Computed values

* GePd$_2$ [I4/mmm]: r²SCAN ε$_1$ at 633 nm -6.2, dielectric loss factor ε″ at 633 nm wavelength 13